A self-supporting film (orientation (111), thickness 0.71 nm) of scandium trialuminide (space group No. 221) (3 atomic layers, with 3.5 O atoms/nm² adsorbed in an ordered layer on the top face) was studied in RPBE on rescaled r2SCAN geometries (remark: this method missed its lab check on elements' work functions), where its mean work function φ (upper and lower surfaces) equals 4.13 eV.
One CH4 molecule in hydrogenated amorphous silicon carbonitride (SiCN:H) with 21% H (modelled as Si46N32C26H28) (at one cell's lowest site, centred 1.74 Å from the nearest atom of the undisturbed glass, closest contact H to H 2.13 Å) was studied in PBE0-D3(BJ) on r2SCAN+rVV10 geometries (remark: not checked against measurements; the glass is a bond-switching model; bonds of the glass change; for the intact gas, which may also react with the glass; counted from a lower form of the glass), where its gas insertion energy E_ins (w.r.t. the free gas, negative for binding) equals -0.38 eV.
Within r2SCAN+rVV10, adsorbed SiF₄ on unpassivated Si(100) with a p(2×2) buckled-dimer reconstruction (coverage 0.85 per nm², intact) (remark: at best metastable, as a reacted form is lower in r2SCAN+rVV10) is found to have a substrate deformation energy E_def,sub of 0.00 eV, an adsorbate contribution to the deformation energy of 0.00 eV, an interaction energy between the deformed adsorbate and the deformed surface of -0.32 eV, a nonlocal dispersion contribution to the adsorption energy of -0.17 eV, an adsorption ΔZPE of 0.01 eV and a highest adsorbate harmonic frequency of 1023 cm⁻¹.
the gas-phase dissociative ionization e⁻ + c-C4F7 → C4F6⁺ (SMILES FC1(F)[C]C(F)(F)C1(F)F) (rearranged) + F + 2 e⁻ (parent molecule: heptafluorocyclobutyl radical) was studied in B2GP-PLYP-D3(BJ)//ωB97X-D3(BJ) (remark: not checked against measurements), where its reaction threshold energy from thermochemistry at 0 K equals 11.99 eV.
Within transition-state theory on rev-vdW-DF2//r2SCAN+rVV10, the reaction MoO2Cl2 → MoOCl2* + O* at a full inhibitor layer of hexanethiol (bound by HexSH → C6H13* + S* + ½ H2; 2.6 per nm²) on bare Mo(110) (1.54 nm² cell, gas at 10 Pa) (remark: not checked against measurements; from a constrained structure, not a true saddle; other bonds change too; the inhibitors move aside, over an unknown barrier; with estimated vibrations) is found to have a log10 of the rate constant of the reverse reaction in s⁻¹ at 400 °C of 12.2 and a log10 of the gross forward rate per site in s⁻¹ at 400 °C, not corrected for the reverse reaction of 4.2.
the aqueous cleavage of the Ge-O bond of GeCl2(OH)-OGeH3 (a cluster model of GeO2) by F⁻ (3 further explicit waters, etchant at 1 mol/L, associative path) was studied in ωB97M-V/SMD//B3LYP-D4 (remark: this method missed its lab check), where its ΔG‡ at 25 °C (maximum rise in G from the reactants or any prior minimum) equals 39.9 kJ mol⁻¹, its lg(k/s⁻¹) per bond from Eyring theory at 25 °C and c(etchant) = 1 mol/L equals 5.8 and its decimal logarithm of the second-order Eyring rate coefficient per bond in dm³ mol⁻¹ s⁻¹ at 25 °C and infinite dilution equals 7.3.
Within PBEsol ΔSCF on r2SCAN+rVV10 geometries, a C atom (in a molecule with no bond to the surface; bonded to 2 H, C and S) of intact adsorbed BuSH on am-SiO₂ with a surface OH concentration of 4.1 per nm² (coverage 0.69 per nm²) (remark: not checked against measurements; one small patch, and a learned potential made the glass; the surface is metastable, as it has a lower form) is found to have a core-level C 1s binding-energy shift (relative to C bonded to 2 H, C and S in gaseous BuSH) of -0.04 eV.
CH₂CCO_ads on rhodium (111) was studied in rev-vdW-DF2 (remark: this method missed its lab check on binding energies), where its harmonic Gibbs free energy of adsorption at 10 Pa and 200 °C equals -1.76 eV, its harmonic Gibbs free energy of adsorption at 10 Pa and 300 °C equals -1.48 eV and its harmonic Gibbs free energy of adsorption at 10 Pa and 400 °C equals -1.20 eV.
Within r2SCAN+rVV10, the reaction O-[C4H12NSi]* + Hf(MeCp)2Me(OMe) → O-Hf(MeCp)2(OMe)* + [C4H12NSi]Me (Hf(MeCp)2Me(OMe) = methoxo(methyl)bis(methylcyclopentadienyl)hafnium) at a full inhibitor layer of bis(dimethylamino)dimethylsilane (bound by SiMe2(NMe2)2 + H* → SiC4H12N* + C2H7N; 1.7 per nm²), less one molecule per cell, on amorphous HfO2 with 6.7 OH per nm² (1.19 nm² cell) (remark: an unconfirmed saddle; one patch of a glass that a learned potential made; other bonds change too) is found to have a Bader net atomic charge of the reacting O at the saddle point of -1.55 e, a Bader net atomic charge of the reacting Si at the saddle point of 2.96 e, a Bader net atomic charge of the reacting Hf at the saddle point of 2.35 e and a Bader net atomic charge of the reacting C at the saddle point of -0.52 e.
The etch step CF4(g) → CF3 (on 1 Ni) + F (on 1 Si) (CF4 breaking its C-F bond) on NiSi(010) surface without adsorbates (Pnma indexing, shortest axis b) (1.13 nm² cell) was studied in r2SCAN+rVV10 (remark: not checked against measurements; the surface is metastable, as it has a lower form), where its activation barrier relative to the adsorbed state equals 1.16 eV, its apparent activation barrier relative to the separated reactants equals 0.97 eV, its reverse activation energy equals 2.74 eV and its largest cumulative energy rise between any state and a later one on the reaction pathway equals 1.16 eV.
Within HSE06+D3(BJ)//r2SCAN+rVV10, Al_4 on clean GaN(101̄0) (unreacted with the surface) (remark: the same calculation in r2SCAN+rVV10 missed its lab check; the program warned about an electronic state) is found to have an energy of the heaped or upright form less the flat-lying form of 1.97 eV.
An In atom (bonded to 6 O at 2.04 to 2.40 Å) in amorphous mixed oxide of indium, gallium and zinc in the atomic proportions 3:1:1 (defect-free, quenched sample 3) was studied in LAK on r2SCAN geometries (remark: such values missed their lab check, which had only other elements; a learned potential made the glass), where its ¹¹⁵In nuclear quadrupole coupling constant (C_Q) equals 283 MHz.
Within r2SCAN with semicore states, a Ga atom (bonded to 4 O at 1.83 to 1.87 Å) in a-InGaZnO₄ (low density, 5.24 g/cc) (defect-free, quenched sample 2) (remark: such values missed their lab check; a learned potential made the glass) is found to have a ⁷¹Ga quadrupole coupling constant (C_Q) of 13.1 MHz.
Within HSE06, monoclinic (P21/c) Hf0.5Zr0.5O2 with Ca on 6.25% of the cation sites and W on 6.25% of the cation sites (stress-free, one quasi-random Hf14Zr14Ca2W2O64 cell) (remark: not checked against measurements) is found to have a min(a_pc, b_pc, c_pc) of 5.147 Å, an intermediate pseudocubic lattice parameter of 5.187 Å and a longest pseudocubic lattice constant of 5.320 Å.
the gas-phase reaction La(OMe)3 + H2O → La(OH)(OMe)2 + MeOH was studied in r2SCAN-D4//PBE0-D3(BJ) (remark: not checked against measurements), where its ΔH_rxn at 298 K equals 7.4 kJ mol⁻¹.
Within LDA, zinc blende AlN with La on 25% of the cation sites (stress-free, one quasi-random Al36La12N48 cell) (remark: not checked against measurements) is found to have an energy referenced to the wurtzite polymorph of -54.8 meV per formula unit.
O⁺ fragment ion production via e⁻ + TeO₂Br₂ → TeOBr₂ + O⁺ + 2e⁻ in the gas phase was studied in CCSD(T)//ωB97X-D3(BJ) (remark: not checked against measurements), where its reaction threshold energy from thermochemistry at 0 K equals 15.68 eV.
Within CCSD(T)//ωB97X-D3(BJ), the gas-phase dissociation Zr(NMe2) → Zr + NMe2 (remark: not checked against measurements; a ground state's spin is unsure; an atom's spin-orbit lowering may be too small) is found to have a BDE(0 K) of 3.63 eV.
Within ωB97M-V//ωB97X-D3(BJ), gaseous CI (name: iodomethylidyne radical) is found to have a C 2p character of the excess-electron orbital in the relaxed anion of 84 %, an I 5p character of the excess-electron orbital in the relaxed anion of 14 % and an rms radius of the added electron's orbital at the anion equilibrium geometry of 1.6 Å.
Within ωB97M-V/SMD//B3LYP-D4, the first transition state in the aqueous cleavage of the Si-N bond of Si(NH2)F2-NH2 (a cluster model of silicon nitride) by OH⁻ (3 further explicit waters, etchant at 1 mol/L, associative path; at this point: Si-O forms and H transfer) is found to have a WBI(Si–N_leaving) of 0.82, an IAO charge on the central Si atom of 1.95 e, a leaving N atom charge (IAO) of -1.04 e and a Wiberg bond order of the Si–O bond being formed of 0.05.
gaseous TiCpH3⁻ (doublet, anion of: (cyclopentadienyl)trihydridotitanium) was studied in ωB97X-D3(BJ), where its narrowest H–Ti–H angle equals 99 degrees and its maximum H-Ti-H angle equals 110 degrees.
An O atom (neighbours Ga at 1.84 Å (which has 4 O), Ga at 1.90 Å (4 O), In at 2.13 Å (5 O); 3.38 Å from the defect) at an O vacancy holding one H (charge -1; as H on metal; the missing O was bonded to 3 In and 1 Ga; nearest metals Ga at 2.3 Å, In at 2.3 Å, In at 2.4 Å, In at 2.5 Å and Zn at 3.1 Å) in amorphous mixed oxide of indium, gallium and zinc in the atomic proportions 1:2:1 was studied in r²SCAN (remark: such values missed their lab check; a learned potential made the glass; it may ionize in a larger cell; metals trap two of the electrons, and in HSE06 such forms are almost never as stable as charge +1; includes a lasting rearrangement of the glass), where its ¹⁷O NMR quadrupolar coupling parameter C_Q equals 5.62 MHz and its quadrupolar asymmetry equals 0.36.
A vacant P lattice site in zinc-blende boron monophosphide (charge +1, no free-carrier scattering, 1e20 defects/cm³, 300 K, relaxation-time approximation) was studied in HSE06 (partly with r2SCAN force constants) + T-matrix and Boltzmann transport (remark: the same calculation in r2SCAN missed its lab check on dopants that give free carriers; from a small supercell, whose images affect the defect strongly; a lower structure may have been missed; this charge state may not be the stable one), where its frequency below which phonons carry 50% of the heat equals 2.7 THz and its cutoff phonon mean free path for 50% accumulation of κ_lat equals 840 nm.
Within RPBE on rescaled r2SCAN geometries, a self-supporting film (orientation (110), thickness 0.45 nm) of wolfram (space group No. 229) (2 atomic layers) is found to have a density of states at the Fermi level of 0.959 states/(eV atom).